Compound  System  Functional  Shortest C-Mo bond length between adsorbate and surface [angstrom]  Maximum change in C–C bond length upon adsorption [angstrom]  Largest C-H bond length change upon adsorption [angstrom]
CpH adsorbed on bare Mo(110)  coverage 0.89 per nm², intact  r²SCAN+rVV10  2.24  0.116  0.026